Calculations on β-Y2Si2O7 (space group C2/m, #12) with PBEsol yield a shortest Y nearest-neighbor distance of 2.233 angstrom. Calculations on monoclinic Y2O3 with PBEsol yield a shortest Y nearest-neighbor distance of 2.174 angstrom.